Calculated properties

OFR2 gives Ca₄ZnCu₅Al₂ (space group Amm2, no. 38) (remark: doubtful: it includes the strain energy of another functional's geometry) an E_form of -0.2 eV/atom.

DFT (PBEsol) predicts that Na substituting for Nb (12-fold site) in Nb3B4 (space group C2/m) (1 in 15) has a DOS near E_F (about ±0.4 eV) of 0.225 states/eV per atom.